DFT results

According to PBEsol ΔSCF on r²SCAN+rVV10 geometries, a C atom (in C8H19MoN2O; bonded to 3 H and C; one of 6 alike) of the adsorbed product of the step O-Mo(NtBu)2(NMe2)* + H2O → O-Mo(NtBu)2(OH)* + HNMe2 (earlier: Mo(NtBu)2(NMe2)2 binds at O-H and loses NMe2 as HNMe2) on α-cristobalite SiO2(101) slab with single (Q3) silanols at a coverage of 4.9 nm⁻² (adsorption density 0.61 nm⁻²) (remark: its lab check passed, but had no case like this; the product may have lower forms) has an EB(C 1s) (adsorbate-free surface E_vac = 0, calibrated to one experimental line) of 290.11 eV.